Simulation summary

formula, symmetry, system, method, DOS within ~0.4 eV of EF [states/eV per atom]
SnGe5Si2, "P3m1, trigonal", "neutral Ge monovacancy (V_Ge) (next to 3 Si and 1 Sn), calculated in a cell of 32 atoms", SCAN, 0.216